{"compound": "film of SrMg2As2(10-11) on hexagonal CdS(10-10)", "method": "r2SCAN+rVV10", "separation work [J m⁻²]": 0.710, "closest atomic contact across the interface [Å]": 2.47, "interface dipole [eV]": -1.63}
{"compound": "film of ZnCl2(100) on Cu2CdSiS4(010)", "method": "r2SCAN+rVV10", "separation work [J m⁻²]": 0.631, "closest atomic contact across the interface [Å]": 2.32, "interface dipole [eV]": 0.734}
{"compound": "film of ScF3(110) on AlP(110)", "method": "r2SCAN+rVV10", "separation work [J m⁻²]": 1.55, "closest atomic contact across the interface [Å]": 1.77, "interface dipole [eV]": 0.263}
{"compound": "film of Hf(10-10) on cubic BN(110)", "method": "r2SCAN+rVV10", "closest atomic contact across the interface [Å]": 2.10, "interface dipole [eV]": -1.10}
{"compound": "SnF4(001)/PbZrO3(001) heterojunction", "method": "r2SCAN+rVV10 with HSE06 band edges", "band offset VBM(SnF4) − VBM(PbZrO3) [eV]": -4.52, "band offset CBM(SnF4) − CBM(PbZrO3) [eV]": -2.51}
{"compound": "SnO2(110)/Ag2GeS3(100) heterojunction", "method": "r2SCAN+rVV10 with HSE06 band edges", "band offset VBM(SnO2) − VBM(Ag2GeS3) [eV]": -2.49, "band offset CBM(SnO2) − CBM(Ag2GeS3) [eV]": -1.26}
{"compound": "film of trigonal SiO2(01-11) on MgWO4(010)", "method": "r2SCAN+rVV10", "separation work [J m⁻²]": 0.649, "closest atomic contact across the interface [Å]": 1.66, "interface dipole [eV]": 0.482}
{"compound": "LaZn(111) contact on tetragonal GeO2(101)", "method": "r2SCAN+rVV10 with HSE06 band edges", "remark": "this method failed a lab check: a barrier's change between two metals on one substrate", "electron barrier height [eV]": -0.182, "hole barrier height [eV]": 3.93}
{"compound": "film of CaF2(111) on SrZnO2(100), lattice match 2", "method": "r2SCAN+rVV10", "separation work [J m⁻²]": 0.504, "closest atomic contact across the interface [Å]": 2.19, "interface dipole [eV]": 0.0256}
{"compound": "tetragonal Ba1 Fe2 La1 O5", "space_group": "P4/mmm", "method": "DFT (r2SCAN)", "formation enthalpy [eV per atom]": -2.5}
{"compound": "P4/mbm Hf3Ge2(111) on P63mc AlN(10-10)", "method": "r2SCAN+rVV10", "closest atomic contact across the interface [Å]": 2.16, "interface dipole [eV]": 0.628}
{"compound": "Ti(11-20) contact to ML MoSSe (Se side down)", "method": "r2SCAN+rVV10 with HSE06 band edges", "remark": "the sheet didn't stay whole; this method failed a lab check: a barrier's change between two contacts, against spectra", "electron barrier height [eV]": 1.03, "hole barrier height [eV]": 0.917}